A nanosheet of UO$_2$F$_2$ (uranyl fluoride) (R$\bar{3}$m, #166) (2-layer-thick film) was studied in r2SCAN+rVV10+SOC, where its ionization potential (IP) equals 9.02 eV. The (11$\bar{2}$0) surface of Ga$_4$AlPSb$_4$ (R3m, #160) (slab thickness = 8.5 Å) was studied in DFT-LDA, where its ionization potential (IP) equals 4.89 eV. Within DFT-LDA, a nanosheet of Bi$_2$S$_2$Te (R3m, #160) (2-layer-thick film) (remark: doubtful) is found to have an ionization potential (IP) of 6.48 eV. The (100) surface of NbSiC$_2$ (Pmn2$_1$, #31) (slab thickness = 6.3 Å) was studied in r2SCAN+D3(BJ)-ATM, where its ionization potential (IP) equals 4.28 eV. The (100) surface of Cd$_3$Hg$_2$S$_3$Se$_2$ (C2, #5) (slab thickness = 9.4 Å) was studied in HSEsol, where its ionization potential (IP) equals 6.48 eV. The (11$\bar{2}$0) surface of BaAgBi (P$\bar{6}$m2, #187) (slab thickness = 4.9 Å) was studied in r2SCAN meta-GGA, where its ionization potential (IP) equals 3.20 eV. Within PBEsol+D3, the (100) surface of Hg$_4$ZnSe$_2$Te$_3$ (Imm2, #44) (slab thickness = 4.4 Å) is found to have an ionization potential (IP) of 5.11 eV. A nanosheet of ZrS$_2$Br$_2$ (P$\bar{1}$, #2) (1-layer-thick film) was studied in HSE06+D3(BJ), where its ionization potential (IP) equals 6.83 eV. The (10$\bar{1}$0) surface of ScGaN$_2$ (R$\bar{3}$m, #166) (slab thickness = 4.5 Å) was studied in DFT (PBEsol), where its ionization potential (IP) equals 3.05 eV. A (11$\bar{2}$0)-oriented slab of Rb$_2$K$_2$BeAs$_2$ (ca. 8 Å thick, in the ordered crystal's own setting) was studied in DFT (PBEsol), where its ionization potential (IP) equals 2.72 eV. Within HSE06 hybrid DFT, the (010) surface of NbO$_2$ (niobium dioxide) (P$\bar{1}$, #2) (slab thickness = 8.6 Å) is found to have an ionization potential (IP) of 5.01 eV. The (100) surface of Rb2MgClBr3 (Immm) (10.0 Å film) was studied in HSE06 hybrid DFT, where its ionization potential (IP) equals 6.35 eV. The (001) surface of scheelite-type scandium vanadate (I4$_1$/a, #88) (slab thickness = 13.2 Å) was studied in vdW-DF-cx, where its ionization potential (IP) equals 7.88 eV. The (100) surface of Ga$_5$PAs$_2$Sb$_2$ (I$\bar{4}$m2, #119) (slab thickness = 4.1 Å) was studied in optB88-vdW, where its ionization potential (IP) equals 4.96 eV. Within optB86b-vdW, the (110) surface of In$_2$SeS (Pmn2$_1$, #31) (slab thickness = 7.6 Å) is found to have an ionization potential (IP) of 5.73 eV. The (100) surface of MgZnSe$_2$ (Pmn2$_1$, #31) (slab thickness = 6.1 Å) was studied in DFT (PBEsol), where its ionization potential (IP) equals 5.84 eV. Within HSEsol, the (100) surface of In$_4$GaP$_3$As$_2$ (Imm2, #44) (slab thickness = 6.2 Å) is found to have an ionization potential (IP) of 5.60 eV. Within TM, the (10-10) surface of LiF2H (R-3m) (4.3 Å film) is found to have an ionization potential (IP) of 7.38 eV. A nanosheet of PtSSe (Cm, #8) (1-layer-thick film) was studied in r2SCAN meta-GGA (remark: doubtful), where its ionization potential (IP) equals 6.62 eV. A sheet of Hf2ZrS4Se2 (C2) (2 layers) was studied in MGGAC, where its ionization potential (IP) equals 6.83 eV. The (001) surface of K$_2$TlCl$_3$ (Immm, #71) (slab thickness = 13.3 Å) was studied in rVV10+SOC, where its ionization potential (IP) equals 5.05 eV. Within HSE06 hybrid DFT, a (100)-oriented slab of Rb$_2$AuCuTe$_2$ (roughly 8 angstroms thick, using the ordered phase's crystallographic axes, outermost rubidium atoms replaced by thallium) is found to have an ionization potential (IP) of 5.16 eV. The (11$\bar{2}$0) surface of Al$_2$BPAs$_2$ (P3m1, #156) (slab thickness = 3.7 Å) was studied in r2SCAN meta-GGA, where its ionization potential (IP) equals 5.21 eV. Within LDA+U, the (001) surface of NiTi$_2$O$_5$ (Cmcm, #63) (slab thickness = 9.8 Å) is found to have an ionization potential (IP) of 5.79 eV.